Computed values

compound	space group	functional	result
TaAlN	P4/nmm, No. 129	DFT (r2SCAN)	ρ_calc 9.367 g/cc; mean nearest-neighbour distance 2.308 angstrom; a-axis length 2.926 angstrom; c 9.191 angstrom; average distance from the Al site to its first coordination shell 2.650 angstrom
PdSnTe2	R-3m	DFT (PBEsol)	ρ_calc 8.055 g/cc; mean nearest-neighbour distance 2.848 angstrom; a-axis length 4.130 angstrom; c 20.11 angstrom; average of the 6 shortest interatomic distances from the Te site 2.922 angstrom
Cs3VO4 (cesium orthovanadate)	I-42m, No. 121	DFT (r2SCAN)	ρ_calc 4.156 g/cc; mean nearest-neighbour distance 2.181 angstrom; a-axis length 6.079 angstrom; c 11.11 angstrom; average of the 4 shortest interatomic distances from the Cs site 2.946 angstrom
BAl2N3	Cmc21, No. 36	DFT (r2SCAN)	ρ_calc 3.390 g/cc; mean nearest-neighbour distance 1.694 angstrom; a-axis length 8.845 angstrom; unit-cell parameter b 5.085 angstrom; c 4.653 angstrom; average of the 4 shortest interatomic distances from the B site 1.610 angstrom